Simulation summary

- Pt at the Cu(111)/TaN(0001) coincidence interface with N-terminated WC-type TaN, one solute atom per 0.66 nm², matched at 4:3 surface cells, rotated by 30°, TaN strained by -0.6% and -0.6%: r²SCAN (remark: not checked against measurements; an idealized interface, with no sites tried inside the TaN) solute binding energy at the most stable site relative to a substitutional site in bulk Cu, negative if bound -0.01 eV
- low-cristobalite SiO2(101) (single-silanol coverage: 4.9 nm⁻²), band of the O-H stretch of OH bonded to Y (one mode per cell) at the reacting site before the step Y-O-H* + HfCl4 → Y-O-HfCl3* + HCl (earlier: YCp3 binds at O-H and loses Cp as CpH, then H2O replaces the grafted group's Cp with OH, releasing CpH (twice)), 1.6 nm² cell: r2SCAN+rVV10 (remark: not checked against measurements; one OH had gained or lost an atom beforehand, which the equation doesn't show; noisy force constants) IR intensity per cell with the field normal to the surface 72 km/mol
- Sc,Mo-codoped polar orthorhombic HfO2 (Pca2₁) with 6.25% Sc and 3.12% Mo on the cation sites, stress-free, one quasi-random Hf29Sc2MoO64 cell, uniform polarization reversal with oxygen crossing the cation planes, through Pbcm: r2SCAN+rVV10 mean anion–cation relative displacement 0.692 Å, average effective charge carried by an anion during switching -2.04 e
- cubic Ag (elemental silver) in Fm-3m, freestanding 1.19-nm-thick (111)-oriented thin film, 5 atomic layers, with 6.9 O atoms/nm² adsorbed in an ordered layer on the top face, 300 K, current along [10-1]: PBEsol on rescaled r2SCAN geometries (remark: not checked against measurements) conductance per unit width in the ballistic limit (Fermi energy shifted by -0.2 eV) 8.22 G₀/nm, conductance per unit width in the ballistic limit (Fermi energy shifted by -0.1 eV) 8.27 G₀/nm, conductance per unit width in the ballistic limit (Fermi energy shifted by +0.1 eV) 9.87 G₀/nm, conductance per unit width in the ballistic limit (Fermi energy shifted by +0.2 eV) 8.98 G₀/nm
- first intermediate in the aqueous cleavage of the Ge-Ge bond of Ge(GeH3)2(OH)-GeH3 (a cluster model of germanium) by NH2O⁻, 3 further explicit waters, etchant at 1 mol/L, associative path; at this point: adduct: B3LYP-D4/C-PCM Ge-Ge bond distance (bond to the leaving group) 2.442 Å
- freestanding Hf0.5Zr0.5O2 membrane with (001) faces and 6 cation layers, derived from the monoclinic P21/c polymorph, Hf and Zr in alternate planes, 2×1 cell, bare, doped with 1 Be for Hf and 1 O vacancy per 53 Å² cell, dopants in the outermost cation layer at the face with the lower vacuum level before doping: one-shot HSE06 on r2SCAN+rVV10 orbitals and geometries (remark: not checked against measurements) solution energy per beryllium atom from wurtzite BeO, releasing monoclinic HfO2 0.567 eV per Be
- GaN (gallium(III) nitride), Ge-Cd pair (Ge_Ga–Cd_Ga), charge 0, atom: Cd with 4 N at 2.17 to 2.22 Å, part of the defect: HSE06 ΔSCF on r2SCAN geometries (remark: such values missed their lab check, which had only other elements) Cd 3d BE shift referenced to the cadmium-on-gallium defect with charge -1 0.48 eV
- amorphous In-Ga oxide (In:Ga = 1:1), O atom (bonded to 2 In and 1 Ga; 2.72 Å from the defect) at an O vacancy (charge 0; the missing O was bonded to 3 Ga; nearest metals Ga at 1.5 Å, Ga at 1.6 Å, Ga at 2.4 Å, In at 3.4 Å and Ga at 3.4 Å): LAK on r2SCAN geometries (remark: such values missed their lab check; a learned potential made the glass) NQCC C_Q for ¹⁷O 5.57 MHz
- amorphous In-Zn mixed oxide with a molar In-to-Zn ratio of 5:1, O atom (bonded to 4 In at 2.15 to 2.22 Å), defect-free, quenched sample 7: LAK on r2SCAN geometries (remark: such values missed their lab check; a learned potential made the glass; the sign means little, as η is near 1) NQCC C_Q for ¹⁷O -1.13 MHz
- homogeneous gas-phase protolytic reaction between Si(CH3)3(OH) and H2O producing Si(CH3)2(OH)2 and CH4: r2SCAN-D4//ωB97X-D3(BJ) (remark: the same calculation in ωB97M-V missed its lab check on activation energies) enthalpy of the singlet transition state relative to the separated reactants at 298 K 158.9 kJ mol⁻¹
- pre-reaction complex of the gas-phase protolysis Ti(NH2)2F2 + NH3 → Ti(NH2)3F + HF, singlet: ωB97X-D3(BJ) r(Ti–F) of the scissile bond 1.82 Å, MBO of the Ti–F bond that breaks in the reaction 0.85, r(H–N) of the scissile bond 1.01 Å, MBO of the H–N bond that breaks in the reaction 0.96, Ti-N internuclear distance for the bond formed in going from reactants to products 2.25 Å, Ti-N Mayer bond order (bond formed by the reaction) 0.41
- H interstitial in low-density amorphous InGaZnO4 (4.75 g/cm³), mean over sites: DD-PBE0 + transition-state theory with r2SCAN prefactors (remark: a learned potential made the glass; not checked against measurements; leaves out hops that are too fast for the theory, which lowers the mean) log10(k/s⁻¹) for the lowest-barrier proton transfer between O atoms at 250 °C, q = +1 5.8, log10(k/s⁻¹) for the lowest-barrier proton transfer between O atoms at 400 °C, q = +1 7.4